First-principles data

As measured, Cu2U3O8(CO3)2(OH)2·4H2O (P-1) has a density of 4.71 g/cm³ (roubaultite, calculated from unit cell, X-ray). When roubaultite (Cu2U3O8(CO3)2(OH)2·4H2O) is calculated with r2SCAN+U+rVV10, the convex hull distance ΔE_hull is 0.0 meV atom⁻¹, the calculated density is 4.85 g/cm³ and the DFT+SOC formation energy is -1.860 eV/atom.